Calculated properties

1. Nb2Mo2C3 (C2/c): r²SCAN mass per unit volume 8.15 g/cm^3, cohesive energy Ec 7.08 eV/atom, total DOS at the Fermi energy 0.364 per eV per atom
2. (NO)(CO2)(BF4) (P-1): r2SCAN+rVV10 atomic volume 12.6 Å³/atom
3. K2Fe(SeO3)2 (R-3m): r2SCAN+U atomic volume 15.1 Å³/atom
4. Sn3Sb2Te2 (R-3m): r2SCAN, for the best-conducting or the mean polarisation lowest plasmon excitation energy (polarization-averaged or polarized along the best-conducting direction) 14.93 eV
5. LiSi2BN4 (Pmn2_1): r²SCAN atomic volume 8.3 Å³/atom
6. SrNiH3 (Pm-3m): r²SCAN elastic shear modulus 51 GPa, E-modulus 129 GPa
7. MgCN2 (I-42d): DD-RSH-CAM calculated bandgap energy 5.96 eV
8. Cu13Mg6Co3RhSb3O26 (C2): r2SCAN+U elastic shear modulus 58 GPa, E-modulus 155 GPa
9. Sr4Dy2NiAl2O11 (C2/m): r²SCAN E_form -3.17 eV/atom
10. RhVO4 (rhodium vanadate) (Pnc2): r2SCAN+U mass per unit volume 6.00 g/cm^3, E_compound − E_competing phases 10 meV per atom
11. Li3TaTe4 (P-43m): r²SCAN bulk modulus B 8 GPa
12. In3AsSe6 (P-1): r2SCAN+rVV10 bulk modulus B 26 GPa
13. Ti2AsS (P-6m2): r²SCAN bulk modulus B 131 GPa
14. Y2ScAlO (P4/mmm), (100) surface: r²SCAN surface energy per unit area 1.07 J m-2
15. LiCuO2 (C2/m), temperature: 300: r2SCAN+U κL along c at 300 K (r2SCAN+U, phonon BTE) 6.34 W/m·K
16. Zr2Si3(112) slab (I-4m2): r²SCAN surface energy per unit area 1.70 J m-2
17. BeP2 (beryllium diphosphide) (P2_1), carriers: electrons: a model fitted to full electron-phonon transport (PBEsol, on bands fitted to HSE06's) (remark: not converged) n-type PF_max 37 μW/(cm K²)
18. SrSn3 (R-3m): HSE06 with spin-orbit coupling HSE06+SOC band gap 0.00 eV, signed inversion gap at the HSE06 level (positive if normal, negative if inverted) -0.34 eV, topologically nontrivial band gap calculated with HSE06 0.00 eV
19. rhombohedral lanthanum aluminate, temperature: 600: Boltzmann equation in the hybrid HSE06 HSE06-BTE ⟨κl⟩ at 600 K 5.08 W/m·K, smallest eigenvalue of κ_lat (HSE06, phonon BTE, T = 600 K) 4.72 W/m·K, ratio of κL along the most conductive direction to that along the least conductive at 600 K (Boltzmann transport, HSE06) 1.23, average phonon linewidth as a percentage of frequency at 600 K from a BTE calculation at the HSE06 level 4.90 %, relative weight of the Wigner coherence term in κ_lat at 600 K (BTE with the HSE06 hybrid functional) 19.00 %
20. Ni3GeTe2 (P63/mmc): r²SCAN lowest principal resistivity ρ_min at 300 K (phonon scattering only) 22.81 μΩ cm, ratio of the largest to the smallest principal resistivity 6.83, Ziman resistivity ρe-ph at T = 77 K (r²SCAN) 5.91 μΩ cm, temperature coefficient of the phonon-limited resistivity at 300 K in r2SCAN 0.353 % per K, Drude momentum relaxation time at T = 300 K calculated with r²SCAN 10.6 fs, r2SCAN plasma frequency 3.81 eV
21. Bi2Po5 (R-3m): r2SCAN+D4 E_form -0.05 eV/atom
22. Dy5AsSe5 (C2/m): r2SCAN+rVV10 mass per unit volume 7.60 g/cm^3, E_compound − E_competing phases -9 meV per atom, total DOS at the Fermi energy 0.26 per eV per atom
23. NH4In4IBr4 (P2_1/m): a fit to the RPA's screening (on r2SCAN's bands) range-separation parameter of the model dielectric function 1.12 Å⁻¹
24. Hf2Nb2C3 (C2/m): the Boltzmann equation for a metal (on r2SCAN's electron-phonon coupling, with PBEsol's spin-orbit correction) electron mean free path λ at 300 K (r2SCAN, with any SOC correction) 8.9 nm, ρph(300 K) 22.05 μΩ cm, r2SCAN square-wire resistivity ρ (w = 8 nm, T = 300 K, any SOC correction included) 31.2 μΩ cm, electron transport relaxation time τtr at 300 K (Drude model, r2SCAN, incl. any SOC correction) 16.1 fs, resistivity along the most resistive direction divided by that along the least resistive (r²SCAN, any spin-orbit correction included) 2.11, ρph(300 K) along the best-conducting direction (r2SCAN, SOC-corrected where applicable) 15.33 μΩ cm
25. LiIn4P3TeS (R3m): r2SCAN+rVV10 E_form -0.53 eV/atom
26. ordered InAs0.25P0.75 (Amm2): r2SCAN+rVV10 net spin moment 0.00 μ_B/atom
27. NbPtGa (F-43m): r²SCAN bulk modulus B 182 GPa
28. W11ReAlSi23Bi4 (I4/mmm): r²SCAN net spin moment 0.00 μ_B/atom
29. ZnV4S8 (F-43m): r²SCAN site magnetic moment (max.) 1.38 μB, saturation magnetization 0.30 T, energy of the lowest non-ferromagnetic order relative to the ferromagnetic state 10 meV per magnetic atom
30. PbCuGe2O6 (Pbca): r2SCAN+U calculated bandgap energy 2.10 eV
31. MgB2C2 (Pnnm): r²SCAN atomic volume 9.2 Å³/atom
32. Rb2Hf3O6(O2) (C2/m): HSE06 E_form -2.83 eV/atom